{"formula": "amorphous Si3N4 bearing NH2 and NH, reconstructed and then loaded with 3.4 HCl per square nanometre", "case": "recoil ejection of NH3 from the surface, 1.16 nm² cell, 0 K, one simulation of a 4.206 eV kick along the outward normal to the whole NH3 unit, which is anchored by 1 N-Si bond and whose N sits 2.00 Å below the top atom", "xc": "r²SCAN molecular dynamics", "remark": "may be off, as the trajectory didn't conserve energy well; a learned potential made the glass", "kinetic energy of the NH3 along the normal (at 8.12 fs) [eV]": 3.00, "kinetic energy of the NH3 along the normal (at 18.6 fs) [eV]": 1.64, "kinetic energy of the NH3 along the normal (at 32.1 fs) [eV]": 0.85, "kinetic energy of the NH3 along the normal (at 50.1 fs) [eV]": 0.45, "kinetic energy of the NH3 along the normal (at 74.02 fs) [eV]": 0.39, "kinetic energy of the NH3 along the normal (at 98.02 fs) [eV]": 0.32}